Calculated properties

Formula  Symmetry  Method  Result
BaMo₂(PO₄)₃  Cc  r²SCAN+U  transport spin polarization for the optimal current direction 0.0 %; maximal altermagnetic spin-splitting energy 0.00 eV; average altermagnetic (AM) splitting of opposite-spin bands 0.000 eV; energy of the lowest non-altermagnetic order relative to the lowest altermagnetic order -2.3 meV per magnetic atom
KCuFe2S4  I-4m2  r²SCAN  enthalpy of formation -0.76 eV atom⁻¹